Computed values

1. bare Al(111), W atom (in C6O5W; bonded to 6 C, and to Al of the surface) of reacted W(CO)6 (split into C6O5W (on Al) and O (on Al)), coverage 0.91 per nm²: r2SCAN on r2SCAN+rVV10 geometries (remark: other products may be lower) ground-state Bader charge of W 1.48 e, W Bader charge (core-hole state, incl. hole charge) 1.20 e, Bader electron gain ΔN of the adsorbate in response to core ionization (overestimates the transferred charge) 0.60
2. gaseous HfCl3(NCO), name: trichloro(isocyanato)hafnium: binary-encounter-Bethe (BEB) theory on G0W0 levels//ωB97X-D3(BJ) (remark: not checked against measurements) rate coefficient for ionization by electron impact (Maxwell–Boltzmann distribution, k_BT_e = 2 eV) 2.4e-16 m³/s, rate coefficient for ionization by electron impact (Maxwell–Boltzmann distribution, k_BT_e = 3 eV) 2.6e-15 m³/s, rate coefficient for ionization by electron impact (Maxwell–Boltzmann distribution, k_BT_e = 5 eV) 2.1e-14 m³/s, rate coefficient for ionization by electron impact (Maxwell–Boltzmann distribution, k_BT_e = 10 eV) 1.2e-13 m³/s
3. monoclinic HfO₂, O vacancy defect neighboring Hf-site Ti, O site, CN = 4 (Hf), d_avg = 2.20 Å, M = 1 μB (q = -1), 2 μB (q = -2): HISS + one-dimensional multiphonon theory with HSE06 coupling (remark: such values missed their lab check badly, and real capture can be far faster) σn (direct multiphonon, 300 K, q = -1) 3.7e-17 cm²
4. clean p(2×2)-reconstructed Si(100) surface with asymmetric (buckled) dimers after uptake of 3.4 N atoms/nm², reaction NH3(g) → N(surface) + 3/2 H2(g), 1.18 nm² supercell: r2SCAN+rVV10 (remark: this method missed its lab check on metals; a rebuilt layer, which a real surface needn't reach) mean energy change of the reaction on going from zero to this coverage -0.45 eV